Computed values

Co4Ni (space group Immm), (001) surface, 18.3 Å film by r2SCAN => work function Φ 4.41 eV
GeLaTa(100) (space group No. 129), 8.1 Å thin film by r2SCAN => work function Φ 3.22 eV
HfN4NbZr2(110) (space group No. 123), 11.2 Å thin film by r2SCAN => work function Φ 2.26 eV
YGeBi (space group Cmcm), (001) surface, 10.4 Å film by r2SCAN+rVV10+SOC => work function Φ 4.03 eV